formula  system  method  remark  result
Si(111), with one H on each top Si atom  band of the Hf-N stretch of N bonded to two C and Hf (mixed with the rock of CH3 bonded to C; skeletal bend at N bonded to two C and Hf; 2 modes per cell) at the reacting site after the step Si-H* + Hf(NEtMe)4 → Si-Hf(NEtMe)3* + HNEtMe, 1.2 nm² cell  rev-vdW-DF2  the product may have lower forms  intensity-weighted mean harmonic frequency 567 1/cm
hydroxylated α-cristobalite SiO<sub>2</sub>(101) (single silanols, 4.9 OH/nm²)  band of the torsion of OH bonded to Si (one mode per cell) at the reacting site after the step O-H* + Mo(NtBu)2(NMe2)2 → O-Mo(NtBu)2(NMe2)* + HNMe2, slab model with a cell area of 1.6 nm²  r2SCAN+rVV10  such values missed their lab check in r2SCAN+rVV10; the product may have lower forms  ν̃_harm 863 1/cm; vibrational wavenumber in the harmonic approximation with hydrogen exchanged for deuterium 620 1/cm